Calculated properties

| Compound | Case | Theory | Remark | Quadrupole coupling C_Q of ¹⁷O [MHz] | Field-gradient asymmetry η |
|---|---|---|---|---|---|
| amorphous GaZnO_x (Ga/Zn = 5/1) | O atom (bonded to 2 Ga and 1 Zn; 3.99 Å from the defect) at interstitial H (charge +1; as a hydroxyl; nearest metals Ga at 2.4 Å, Zn at 2.6 Å, Ga at 2.6 Å, Zn at 3.1 Å and Ga at 3.1 Å) | DFT (r2SCAN) | such values missed their lab check; a learned potential made the glass; includes a lasting rearrangement of the glass | 6.55 | 0.41 |
| amorphous InGaO_x (In/Ga = 1/1) | O atom (bonded to 1 In and 2 Ga; 2.99 Å from the defect) at interstitial H (charge -1; as H on metal; nearest metals Ga at 1.5 Å, Ga at 2.6 Å, Ga at 2.9 Å, In at 2.9 Å and Ga at 3.0 Å) | DFT (r2SCAN) | such values missed their lab check; a learned potential made the glass; usually not the lowest form at this charge; includes a lasting rearrangement of the glass | 5.37 | 0.69 |